Simulation summary

CaPdAuGe2 [I-4m2]; r²SCAN; wavelength of the dip in reflectivity: 500 nm; minimum reflectance of the dip: 38 %
Sc5CP2 [Pbam]; r²SCAN; wavelength of the dip in reflectivity: 550 nm; minimum reflectance of the dip: 28 %
BaRhIn [Pnma]; r²SCAN; wavelength of the dip in reflectivity: 420 nm; minimum reflectance of the dip: 52 %
Sc2RhPt [Fm-3m]; r²SCAN; wavelength of the dip in reflectivity: 480 nm; minimum reflectance of the dip: 23 %